DFT results

AsOF (space group Cc) was studied in r2SCAN+rVV10, where its As–O nearest-neighbor distance equals 1.77 angstrom and its As–F nearest-neighbor distance equals 1.78 angstrom.
Ba2BiTaO6 (space group R-3) was studied in r2SCAN meta-GGA, where its Ta–O nearest-neighbor distance equals 2.00 angstrom, its Bi–O nearest-neighbor distance equals 2.34 angstrom and its Ba–O nearest-neighbor distance equals 2.73 angstrom.
Ba7Cl2F12 (space group P-6) was studied in r2SCAN meta-GGA, where its Ba–F nearest-neighbor distance equals 2.55 angstrom and its Ba–Cl nearest-neighbor distance equals 3.32 angstrom.
Within r2SCAN+rVV10, SnGeTe2 (space group R-3m) is found to have a Ge–Te nearest-neighbor distance of 3.00 angstrom and a Sn–Te nearest-neighbor distance of 3.14 angstrom.
Within r2SCAN+U, MnTiO4 (space group P21/c) is found to have a Mn–O nearest-neighbor distance of 1.88 angstrom and a Ti–O nearest-neighbor distance of 1.93 angstrom.
Within r2SCAN+U, Ca2Mo3O8 (space group P-1) is found to have a Mo–O nearest-neighbor distance of 1.92 angstrom and a Ca–O nearest-neighbor distance of 2.32 angstrom.
Within r2SCAN meta-GGA, BaTiTeO6 (space group P312) is found to have a Te–O nearest-neighbor distance of 1.93 angstrom, a Ti–O nearest-neighbor distance of 1.97 angstrom and a Ba–O nearest-neighbor distance of 2.71 angstrom.
BaMn2O4(O2)2 (space group Fddd) was studied in r2SCAN meta-GGA, where its shortest O–O distance equals 1.31 angstrom, its Mn–O nearest-neighbor distance equals 1.84 angstrom and its Ba–O nearest-neighbor distance equals 2.69 angstrom.
Within r2SCAN+U, AlMoO4 (space group Cmmm) is found to have an Al–O nearest-neighbor distance of 1.88 angstrom and a Mo–O nearest-neighbor distance of 1.90 angstrom.
CaGaP (space group Pnma) was studied in r2SCAN meta-GGA, where its Ga–P nearest-neighbor distance equals 2.41 angstrom and its Ca–P nearest-neighbor distance equals 2.89 angstrom.
Within r2SCAN+rVV10, Ba2AuAs (space group Fm-3m) is found to have a Ba–As nearest-neighbor distance of 3.43 angstrom and a Ba–Au nearest-neighbor distance of 3.43 angstrom.
U20Si16C3 (space group P6/mmm) was studied in r2SCAN meta-GGA, where its U–C nearest-neighbor distance equals 2.31 angstrom, its shortest Si–Si distance equals 2.35 angstrom and its U–Si nearest-neighbor distance equals 2.90 angstrom.
Within r2SCAN meta-GGA, AlB2-type ZrB2 is found to have a shortest B–B distance of 1.83 angstrom and a Zr–B nearest-neighbor distance of 2.55 angstrom.
Ba4OF6 (space group P42/nmc) was studied in r2SCAN meta-GGA, where its Ba–O nearest-neighbor distance equals 2.56 angstrom and its Ba–F nearest-neighbor distance equals 2.62 angstrom.
Within r2SCAN meta-GGA, RuPSe (space group P21/c) is found to have a Ru–P nearest-neighbor distance of 2.39 angstrom and a P–Se nearest-neighbor distance of 2.40 angstrom.
Within r2SCAN meta-GGA, Ca2HfS4 (space group Cmmm) is found to have a Hf–S nearest-neighbor distance of 2.56 angstrom and a Ca–S nearest-neighbor distance of 2.80 angstrom.